Simulation summary

We ran LDA on ZrSi3C4 (Amm2) and found that its CBM effective mass is 0.46 mₑ.
We ran LDA on BaSrGa4O8 (P1) and found that its CBM effective mass is 0.35 mₑ.
When YTaO4 (P-4m2, tetragonal) is calculated with WC (remark: doubtful), the CBM effective mass is 0.67 mₑ.
We ran LDA on CdI3 (C2) (remark: doubtful: it relaxed to a cell whose proportions differ from the given one's by over 8%) and found that its CBM effective mass is 3.86 mₑ.
When PbCO3 (Pmmn, orthorhombic) (at 2 GPa) is calculated with rev-vdW-DF2, the CBM effective mass is 1.45 mₑ.
When C8H10N14O4 (P-1, triclinic) ((001)-plane biaxial strain: +2%, cell clamped out of plane) is calculated with rVV10 (remark: doubtful), the CBM effective mass is 4.98 mₑ.
We ran r2SCAN on Ba2GaNbO6 (P4/mmm, tetragonal) (remark: doubtful) and found that its CBM effective mass is 0.45 mₑ.
We ran r2SCAN on CaTiAs2O8 (C2/m, monoclinic) (remark: doubtful) and found that its CBM effective mass is 1.34 mₑ.
We ran rVV10 on 1T-PtS2 ([11-20], [0001] shear strain component = +4.5%) (remark: doubtful: the gap is so narrow that the bands may be inverted) and found that its CBM effective mass is 0.25 mₑ.
We ran HSE06 on YZrNO2 (I2_12_12_1, orthorhombic) and found that its CBM effective mass is 0.55 mₑ.
When MgAl2SiO6 (R3, rhombohedral) is calculated with r2SCAN, the CBM effective mass is 0.40 mₑ.
When c-Hf3N4 (ε_[111] = +2.4%, uniaxial) is calculated with PBEsol, the CBM effective mass is 0.38 mₑ.
When CdMgSeTe (Pmn2_1, orthorhombic) (lattice fixed to that of HgMgSeTe) is calculated with r2SCAN, the CBM effective mass is 0.16 mₑ.
When Pb6SiO8 (F-43m, cubic) is calculated with PBEsol, the CBM effective mass is 0.43 mₑ.
When BiSbO4 (Cmc2_1, orthorhombic) is calculated with PBEsol, the CBM effective mass is 1.37 mₑ.
When Ga2Se2Te (I4_1md, tetragonal) ((100)-plane biaxial strain: +1%, cell clamped out of plane) is calculated with HSE06, the CBM effective mass is 0.19 mₑ.
We ran r2SCAN on MgZnSe2 (P3m1, trigonal) and found that its CBM effective mass is 0.16 mₑ.
When C8H4As2 (P2_1/c, monoclinic) is calculated with HSE06+D3 (remark: doubtful), the CBM effective mass is 1.54 mₑ.
When Pb6Se5Te (P-3m1) is calculated with r2SCAN (remark: doubtful), the CBM effective mass is 0.16 mₑ.
When Mg4Te2I3Br (Cm) is calculated with EV93 (remark: doubtful), the CBM effective mass is 0.36 mₑ.
We ran LDA on C23H12F3NO6Te4 (P-1, triclinic) (remark: doubtful) and found that its CBM effective mass is 4.95 mₑ.
We ran r2SCAN on Sr3MgFe2O9 (P3m1) and found that its CBM effective mass is 0.59 mₑ.
When C4H6N4O3Se2 (P-1, triclinic) ((100) biaxial strain, ε = -1.6%) is calculated with HISS, the CBM effective mass is 2.83 mₑ.
When CsRbNa2SeS (Amm2, orthorhombic) is calculated with r2SCAN, the CBM effective mass is 0.28 mₑ.